We ran HSE on the Hf_{Si}–Hf_{Si} center in α-quartz silicon dioxide (space group P3221, no. 154) (charge +1, spin 1/2, about C1 symmetry, nucleus: Si with 4 O at 1.60 to 1.61 Å, 3.29 Å from the atom with the most spin) and found that its net unpaired spin inside the atomic Voronoi polyhedron is 0.000 electrons. When the Co_{i}–Ga_{Si} center in silicon (charge 0, spin 1, about C3v symmetry, nucleus: Si with 4 Si at 2.36 to 2.39 Å and 1 Co at 2.75 Å, 2.75 Å from the atom with the most spin, mean of 3 alike) is calculated with r2SCAN on HSE06 geometries, the net unpaired spin inside the atomic Voronoi polyhedron is -0.006 electrons. When Si on Zr's site next to Ti on Zr's site in monoclinic ZrO2 (space group P21/c) (charge +1, spin 1/2, about C1 symmetry, nucleus: Si with 4 O at 1.64 to 1.68 Å, part of the defect, 2.83 Å from the atom with the most spin) is calculated with r2SCAN on HSE06 geometries (remark: a lower, rearranged state exists), the net unpaired spin inside the atomic Voronoi polyhedron is -0.005 electrons. We ran PBEsol on HSE06 geometries on the point defect Co_{i} in zinc-blende Si0.5Ge0.5 (an ordered alloy, charge 0, spin 3/2, about Td symmetry, nucleus: Si with 4 Ge at 2.40 Å, 7.21 Å from the atom with the most spin, mean of 4 alike) (remark: not a gapped ground state in this method) and found that its net unpaired spin inside the atomic Voronoi polyhedron is 0.003 electrons. We ran r2SCAN on HSE06 geometries on the point defect Hg_{Sn} in rutile stannic oxide (space group P42/mnm, no. 136) (charge -1, spin 1/2, about C2h symmetry, nucleus: Sn with 6 O at 2.03 to 2.08 Å, 3.72 Å from the atom with the most spin, mean of 2 alike) and found that its net unpaired spin inside the atomic Voronoi polyhedron is 0.001 electrons. We ran HSE on the F_{O}–C_{O} center in o-hafnia (space group Pca21, no. 29) (charge 0, spin 1/2, on the O site with 3 Hf at a mean 2.10 Å and the O site with 4 Hf at a mean 2.18 Å, about C1 symmetry, nucleus: Hf with 6 O at 2.04 to 2.29 Å and 1 C at 2.23 Å, 2.23 Å from the atom with the most spin) (remark: this charge is never the stable one; the electron may be partly the host's own) and found that its net unpaired spin inside the atomic Voronoi polyhedron is 0.051 electrons, its PAW-sphere s spin population of the atom is 0.001 electrons, its atomic p spin population ρp (PAW sphere) is 0.003 electrons and its d-orbital spin population in the atom's PAW sphere is 0.044 electrons. When the Vac_{C}–Al_{Si} center in zinc-blende silicon carbide (3C polytype, charge 0, spin 1/2, about Cs symmetry, nucleus: Si with 4 C at 1.88 to 1.90 Å, 3.04 Å from the atom with the most spin) is calculated with HSE, the net unpaired spin inside the atomic Voronoi polyhedron is 0.013 electrons, the PAW-sphere s spin population of the atom is 0.002 electrons, the atomic p spin population ρp (PAW sphere) is 0.004 electrons and the d-orbital spin population in the atom's PAW sphere is 0.002 electrons. We ran r2SCAN on HSE06 geometries on Ge on Ga's site next to Zn on Ga's site in β-Ga2O3 (space group C2/m) (charge +1, spin 1/2, on the Ga site with 4 O at a mean 1.84 Å and the Ga site with 4 O at a mean 1.84 Å, about C1 symmetry, nucleus: Ga with 4 O at 1.82 to 1.87 Å, 3.23 Å from the atom with the most spin) and found that its net unpaired spin inside the atomic Voronoi polyhedron is -0.003 electrons. We ran DD-PBE0 on HSE06 geometries on the Vac_{Hf}–Ti_{Hf} center in hafnon (hafnium orthosilicate) (charge -1, spin 1/2, about C1 symmetry, nucleus: Hf with 8 O at 1.97 to 2.36 Å, 2.36 Å from the atom with the most spin) (remark: this charge is never the stable one) and found that its net unpaired spin inside the atomic Voronoi polyhedron is -0.008 electrons. We ran DD-PBE0 on HSE06 geometries on F on O's site next to N on O's site in cubic Y2O3 (space group Ia-3) (charge -1, spin 1/2, about C1 symmetry, nucleus: Y with 5 O at 2.23 to 2.36 Å and 1 F at 2.32 Å, with the most spin) (remark: this charge is never the stable one) and found that its net unpaired spin inside the atomic Voronoi polyhedron is 0.145 electrons. When the La_{Zr}–La_{Zr} center in ordered Hf0.5Zr0.5O2 (space group Pc, no. 7) (polar orthorhombic phase, Hf and Zr in alternate (001) planes, charge -1, spin 1/2, about C1 symmetry, nucleus: La with 8 O at 2.23 to 2.97 Å, part of the defect, 5.79 Å from the atom with the most spin) is calculated with HSE (remark: this charge is never the stable one), the net unpaired spin inside the atomic Voronoi polyhedron is 0.000 electrons. When Sc on Si's site in Si2N2O (space group Cmc21) (charge +1, spin 1, about C1 symmetry, nucleus: Si with 1 O at 1.61 Å and 3 N at 1.71 to 1.76 Å, 1.76 Å from the atom with the most spin) is calculated with PBEsol on HSE06 geometries, the net unpaired spin inside the atomic Voronoi polyhedron is 0.002 electrons. We ran DD-PBE0 on HSE06 geometries on the point defect Mn_{i} in germanium (at the measured lattice, charge +1, spin 2, about C3v symmetry, nucleus: Ge with 4 Ge at 2.45 to 2.51 Å and 1 Mn at 2.86 Å, 2.86 Å from the atom with the most spin, mean of 3 alike) and found that its net unpaired spin inside the atomic Voronoi polyhedron is 0.026 electrons. We ran r2SCAN on HSE06 geometries on Ir on Ga's site in wurtzite GaN (space group P63mc) (charge +1, spin 1/2, about Cs symmetry, nucleus: Ir with 4 N at 1.97 to 2.00 Å, part of the defect and with the most spin) and found that its net unpaired spin inside the atomic Voronoi polyhedron is 0.547 electrons. We ran DD-PBE0 on HSE06 geometries on the In_{Zn}–Cu_{Zn} center in zinc(II) oxide (charge +1, spin 1/2, about C1 symmetry, nucleus: Zn with 4 O at 1.94 to 2.00 Å, 3.34 Å from the atom with the most spin) and found that its net unpaired spin inside the atomic Voronoi polyhedron is 0.000 electrons. We ran r2SCAN on HSE06 geometries on vanadium (V, which isn't a vacancy) on Ti's site in rutile TiO2 (space group P42/mnm) (charge -1, spin 1, about D2h symmetry, nucleus: Ti with 6 O at 1.92 to 2.02 Å, 3.54 Å from the atom with the most spin, mean of 4 alike) and found that its net unpaired spin inside the atomic Voronoi polyhedron is 0.024 electrons. When the Vac_{N}–Si_{Al} center in aluminum nitride (charge +1, spin 1/2, about Cs symmetry, nucleus: Si with 3 N at 1.79 to 1.80 Å, part of the defect and with the most spin) is calculated with r2SCAN on HSE06 geometries, the net unpaired spin inside the atomic Voronoi polyhedron is 0.351 electrons. We ran DD-PBE0 on HSE06 geometries on the Vac_{O}–Ti_{Mg} center in magnesia (charge -1, spin 3/2, about C4v symmetry, nucleus: Ti with 5 O at 2.23 to 2.36 Å, part of the defect and with the most spin) and found that its net unpaired spin inside the atomic Voronoi polyhedron is 2.199 electrons. We ran HSE on the point defect Re_{Si} in beta-silicon nitride (space group P63/m, no. 176) (charge +2, spin 1/2, about Cs symmetry, nucleus: Si with 4 N at 1.70 to 1.78 Å, 3.03 Å from the atom with the most spin, mean of 2 alike) and found that its net unpaired spin inside the atomic Voronoi polyhedron is 0.010 electrons, its PAW-sphere s spin population of the atom is 0.003 electrons, its atomic p spin population ρp (PAW sphere) is 0.007 electrons and its d-orbital spin population in the atom's PAW sphere is 0.001 electrons. When the point defect Ge_{La} in A-type lanthana (charge -2, spin 1/2, about C1 symmetry, nucleus: Ge with 2 O at 1.94 to 1.98 Å and 1 La at 3.25 Å, part of the defect and with the most spin) is calculated with r2SCAN on HSE06 geometries (remark: this charge is never the stable one), the net unpaired spin inside the atomic Voronoi polyhedron is 0.481 electrons. When Cd on Ti's site in tetragonal SrTiO3 (space group I4/mcm) (charge -1, spin 1/2, about C1 symmetry, nucleus: Cd with 6 O at 2.14 to 2.22 Å, part of the defect, 4.38 Å from the atom with the most spin) is calculated with PBEsol on HSE06 geometries (remark: this charge is never the stable one; some of the distortion may be the host's own), the net unpaired spin inside the atomic Voronoi polyhedron is 0.044 electrons. When the Zr_{Al}–Ca_{Al} center in α-aluminum oxide (charge -1, spin 1/2, about C3 symmetry, nucleus: Zr with 6 O at 2.07 to 2.14 Å, part of the defect and with the most spin) is calculated with PBEsol on HSE06 geometries, the net unpaired spin inside the atomic Voronoi polyhedron is 0.611 electrons. We ran PBEsol on HSE06 geometries on the F_{i}–Mo_{In} center in bixbyite indium(III) oxide (space group Ia-3, no. 206) (charge 0, spin 1, on the In site with 6 O at a mean 2.19 Å, about C1 symmetry, nucleus: Mo with 6 O at 1.96 to 2.17 Å and 1 F at 2.07 Å, part of the defect and with the most spin) and found that its net unpaired spin inside the atomic Voronoi polyhedron is 1.351 electrons. We ran HSE on the point defect Cr_{B} in zinc-blende boron nitride (charge -2, spin 5/2, about Td symmetry, nucleus: Cr with 4 N at 1.88 Å, part of the defect and with the most spin) and found that its net unpaired spin inside the atomic Voronoi polyhedron is 3.673 electrons, its PAW-sphere s spin population of the atom is 0.030 electrons, its atomic p spin population ρp (PAW sphere) is 0.158 electrons and its d-orbital spin population in the atom's PAW sphere is 3.483 electrons.